AM05 run on HfZr3C4 [Pm-3m], +2% uniaxial strain along [111] finished: average DOS within approximately ±0.2 eV of the Fermi level = 0.134 states/eV per atom, elastic strain energy = 5.946 meV atom⁻¹, σ (uniaxial, tension positive) = 7.931 GPa
AM05 run on NiAs-type scandium monotelluride, (0001) biaxial strain, ε_∥ = +3%, ε_⊥ = 0 finished: average DOS within approximately ±0.2 eV of the Fermi level = 0.811 states/eV per atom, elastic strain energy = 17.03 meV atom⁻¹, mean in-plane stress σ_∥ (positive = tensile) = 3.483 GPa
PW91 run on orthorhombic TaWRu2 [Pmmm] finished: average DOS within approximately ±0.2 eV of the Fermi level = 1.050 states/eV per atom, Fermi velocity averaged over the Fermi surface = 4.258 10⁵ m/s
GGA-PBE run on monoclinic IrPt2PdSi4 [Pm] finished: average DOS within approximately ±0.2 eV of the Fermi level = 0.251 states/eV per atom